Simulation summary

PET-OMat-S (machine-learned potential) predicts that the (0 1 0) face of ScSbTe3 (Pnma) (4.2 Å thick film) has a surface energy γ of 0.23 J/m^2. rVV10 predicts that a neutral Te antisite on the S site (Te_S) (site 1 of 7) in ordered NbWS3.5Te0.5 (P3m1) (supercell of 36 atoms) has a density of states N(E) averaged over approximately E_F ± 0.4 eV of 0.454 states/eV per atom. HSE12s gives neutral O in an interstitial position (O_i) in GeC (P2/m) (supercell of 32 atoms) a theoretical largest gap near E_F of 0.568 eV and a theoretical E_gap (HOMO-LUMO) of 0.568 eV. optB88-vdW gives an As atom occupying a Sn lattice site (As_Sn) in RhSn2 (I4/mcm) (sublattice concentration 1/16) (remark: doubtful: it includes the strain energy of another functional's geometry) a ΔE_sub of 0.27 eV. r²SCAN+SOC predicts that a neutral vacancy on the Sr sublattice (V_Sr) in SrAl (Cmcm) (supercell of 32 atoms) has a density of states N(E) averaged over approximately E_F ± 0.4 eV of 0.669 states/eV per atom. DFT (r2SCAN) gives Hf2RuRh (P4/mmm) a ΔE_f of -0.90 eV/atom. DFT (r2SCAN) predicts that Cl substituting for S (next to 5 Pb and 1 Sr) in SrPb3S4 (Cmmm) (1 in 16) has a lattice parameter a of 8.479 Å, a unit-cell edge length b of 12.02 Å, a unit-cell parameter c of 4.277 Å, an average distance from the impurity site to the 6 nearest atoms of 3.146 Å and a change in cell volume per atom of 1.063 %. AM05 predicts that a Ta atom occupying a Ti lattice site (Ta_Ti) in Ti6Ir7Al16 (Fm-3m) (sublattice concentration 1/6) (remark: doubtful: it includes the strain energy of another functional's geometry) has a ΔE_sub of 0.25 eV. DFT (r2SCAN) predicts that a neutral Nb vacancy (next to 4 Mn and 10 Nb) in Nb5Mn (P4/mmm) (24-atom cell) has a density of states N(E) averaged over approximately E_F ± 0.4 eV of 1.058 states/eV per atom. HSE12s predicts that the (3 1 1) face of bcc Cr (6.4 Å thick film) has a density of states N(E) averaged over approximately E_F ± 0.2 eV of 0.624 states/eV per atom. DFT (PBEsol) gives a neutral Cd-on-Zn antisite (next to 1 Se and 3 Te) in Cd2Zn2SeTe3 (Pm) (32-atom cell, from the pure elements) a ΔE_f of 0.11 eV. DFT (LDA) predicts that the (11-20) surface of PdNi3 (R-3m) (6.4 Å film) has a work function φ of 4.60 eV. DFT (PBEsol) predicts that the (0 0 1) face of KTiPSe5 (C2/m) (13.1 Å thick film) has a theoretical min. direct gap of 1.001 eV. DFT (r2SCAN) gives ordered In0.8Ga0.2Te0.6Se0.4 (R-3m) (remark: doubtful) a density of states N(E) averaged over approximately E_F ± 0.2 eV of 0.448 states/eV per atom. HISS gives a sheet of CrGaSe3 (P21/m) (2 layers) a net magnetic moment μ of 0.60 Bohr magnetons per atom. DFT (LDA) predicts that Sr2CaGa2P4 (P1) (remark: doubtful: it includes the strain energy of another functional's geometry) has a mixing energy relative to Sr3Ga2P4 and Ca3Ga2P4 in the C2/c structure of 1.142 meV atom⁻¹.